DFT-r2SCAN run on MoN (P6_3/mmc), (10-10) slab, 12.4 Å thick finished: E_vac − E_F = 4.80 eV [experiment: MoN (phase not stated): work function 5.33 eV (capacitor top electrode material)]
DFT-r2SCAN run on HfSnTeSSe2, two-dimensional crystal (remark: doubtful: it includes the strain energy of another functional's geometry) finished: formation enthalpy = -0.86 eV atom⁻¹
rVV10 run on GeBi2Se4 (R3m) finished: calculated band gap E_g = 0.28 eV
DFT-r2SCAN run on zinc-blende ZnS (F-43m), (110) slab, 3.9 Å thick (remark: doubtful: it includes the strain energy of another functional's geometry) finished: E_surf = 0.43 J/m2
DFT-PBE run on LiSbSn2O6 (R3) finished: ε_s = 33.9
DFT-PBEsol run on LiAgTa2O6 (R3), neutral antisite Ta on the Ag sublattice (TaAg), cell size N_atoms = 40 finished: average outward displacement of the defect's nearest neighbors = -0.386 Å, maximum atomic displacement in the host lattice = 0.402 Å
PBE+D3(BJ) run on BiSbSeTe2 (R3m), two-dimensional crystal, 3-layer-thick film finished: mean nearest-neighbor separation = 3.010 Å, vertical distance between the top and bottom atoms = 26.87 Å, mean interlayer spacing ⟨d⟩ = 9.864 Å
DFT-PBE run on TiNiSi2 (P4/mmm) finished: density of states N(E) averaged over approximately E_F ± 0.4 eV = 0.509 states/eV per atom